Simulation summary

GGA-PBEsol run on Mn1 P1 Rh1 (space group No. 62), (010)-oriented surface, 5.4 Å thick layer finished: mean distance to the closest neighbouring atom = 2.301 Å, film thickness (nucleus to nucleus) = 3.626 Å, shortest interatomic distance = 2.247 Å
GGA-PBEsol run on Al3 Ge2 Sc2, (100)-oriented film, approximately 10 Å thick, indexed in the ordered unit cell, with Ga on the outermost Al sites finished: mean distance to the closest neighbouring atom = 2.668 Å, distance between the outermost atomic planes = 8.302 Å, shortest interatomic distance between a substituted site and the remainder of the film = 2.652 Å
r²SCAN run on Mg1 Pd8 (space group No. 139), (100)-oriented surface, 8.2 Å thick layer finished: mean distance to the closest neighbouring atom = 2.698 Å, film thickness (nucleus to nucleus) = 6.821 Å, shortest interatomic distance = 2.681 Å
r²SCAN run on ZrW4Mo5 (space group P4/mmm), (101) surface, 12.4 Å film finished: mean distance to the closest neighbouring atom = 2.656 Å, film thickness (nucleus to nucleus) = 11.63 Å, shortest interatomic distance = 2.500 Å
GGA-PBEsol run on β1-potassium hexafluorouranate(IV), (10-10)-oriented surface, 5.7 Å thick layer finished: mean distance to the closest neighbouring atom = 2.343 Å, film thickness (nucleus to nucleus) = 3.617 Å, shortest interatomic distance = 2.236 Å
r²SCAN run on Al1 Cu2 Fe1 O4 (space group No. 164), (11-20)-oriented surface, 5.6 Å thick layer finished: mean distance to the closest neighbouring atom = 1.821 Å, film thickness (nucleus to nucleus) = 4.586 Å, shortest interatomic distance = 1.765 Å
GGA-PBEsol run on Fe1 Ni5 (space group No. 65), (010)-oriented surface, 10.4 Å thick layer finished: mean distance to the closest neighbouring atom = 2.413 Å, film thickness (nucleus to nucleus) = 8.536 Å, shortest interatomic distance = 2.390 Å
r²SCAN run on Al2 Au2 La1 Zn1 (space group No. 164), (11-20)-oriented surface, 6.6 Å thick layer finished: mean distance to the closest neighbouring atom = 2.701 Å, film thickness (nucleus to nucleus) = 4.876 Å, shortest interatomic distance = 2.536 Å
r²SCAN run on NaRuPb2O6 (space group P21/c), (001) surface, 12.1 Å film finished: mean distance to the closest neighbouring atom = 2.018 Å, film thickness (nucleus to nucleus) = 11.84 Å, shortest interatomic distance = 1.791 Å
GGA-PBEsol run on Hf2 N3 Y1, (11-20)-oriented film, approximately 10 Å thick, indexed in the ordered unit cell, with Sc on the outermost Y sites finished: mean distance to the closest neighbouring atom = 2.184 Å, distance between the outermost atomic planes = 7.928 Å, shortest interatomic distance between a substituted site and the remainder of the film = 2.213 Å
GGA-PBEsol run on M-fergusonite samarium niobate, (110)-oriented surface, 9.7 Å thick layer finished: mean distance to the closest neighbouring atom = 1.956 Å, film thickness (nucleus to nucleus) = 8.590 Å, shortest interatomic distance = 1.825 Å
HSE run on K1 Li2 Sb1 (space group No. 59), (010)-oriented surface, 14.0 Å thick layer finished: mean distance to the closest neighbouring atom = 2.915 Å, film thickness (nucleus to nucleus) = 13.29 Å, shortest interatomic distance = 2.691 Å
r²SCAN run on Cu1 S2 Y1 (space group No. 19), (001)-oriented surface, 12.4 Å thick layer finished: mean distance to the closest neighbouring atom = 2.368 Å, film thickness (nucleus to nucleus) = 12.11 Å, shortest interatomic distance = 2.187 Å
GGA-PBEsol run on Au1 Mg1 Sb1, (110)-oriented film, approximately 11 Å thick, indexed in the ordered unit cell, with Zn on the outermost Mg sites finished: mean distance to the closest neighbouring atom = 2.709 Å, distance between the outermost atomic planes = 9.574 Å, shortest interatomic distance between a substituted site and the remainder of the film = 2.620 Å
GGA-PBEsol run on MnFe2Ni (space group P4mm), (110) surface, 5.2 Å film finished: mean distance to the closest neighbouring atom = 2.416 Å, film thickness (nucleus to nucleus) = 4.067 Å, shortest interatomic distance = 2.395 Å
r²SCAN run on Mg3 Pd4 Ta1 (space group No. 123), (110)-oriented surface, 8.3 Å thick layer finished: mean distance to the closest neighbouring atom = 2.689 Å, film thickness (nucleus to nucleus) = 6.769 Å, shortest interatomic distance = 2.628 Å
r²SCAN run on C2 Se1 Sn1 Zr4 (space group No. 187), (11-20)-oriented surface, 5.1 Å thick layer finished: mean distance to the closest neighbouring atom = 2.382 Å, film thickness (nucleus to nucleus) = 4.298 Å, shortest interatomic distance = 2.177 Å
GGA-PBEsol run on palladium diselenide (PdSe2), (11-20)-oriented film, ≈8 Å thick, Pd → Sn substitution at the outermost Pd sites finished: mean distance to the closest neighbouring atom = 2.511 Å, distance between the outermost atomic planes = 6.235 Å, shortest interatomic distance between a substituted site and the remainder of the film = 2.725 Å
r²SCAN run on Cu1 Ni1 P2 Sr2 (space group No. 187), (11-20)-oriented surface, 9.9 Å thick layer finished: mean distance to the closest neighbouring atom = 2.482 Å, film thickness (nucleus to nucleus) = 8.191 Å, shortest interatomic distance = 2.151 Å
GGA-PBEsol run on Eu1 Ge3 Pd1 (space group No. 107), (100)-oriented surface, 4.4 Å thick layer finished: mean distance to the closest neighbouring atom = 2.636 Å, film thickness (nucleus to nucleus) = 2.543 Å, shortest interatomic distance = 2.490 Å
HSE run on ordered In0.5Ga0.5As (space group No. 115), (100)-oriented surface, 6.2 Å thick layer finished: mean distance to the closest neighbouring atom = 2.528 Å, film thickness (nucleus to nucleus) = 4.694 Å, shortest interatomic distance = 2.464 Å
r²SCAN run on Ag3 Al3 Cu1 (space group No. 107), (110)-oriented surface, 10.5 Å thick layer finished: mean distance to the closest neighbouring atom = 2.664 Å, film thickness (nucleus to nucleus) = 8.682 Å, shortest interatomic distance = 2.421 Å
r²SCAN run on Ag2 Ca1 Mg4 (space group No. 136), (001)-oriented surface, 4.5 Å thick layer finished: mean distance to the closest neighbouring atom = 2.814 Å, film thickness (nucleus to nucleus) = 2.380 Å, shortest interatomic distance = 2.754 Å
r²SCAN run on La2 O2 Sn3 Y4 (space group No. 139), (101)-oriented surface, 4.6 Å thick layer finished: mean distance to the closest neighbouring atom = 2.549 Å, film thickness (nucleus to nucleus) = 3.617 Å, shortest interatomic distance = 2.201 Å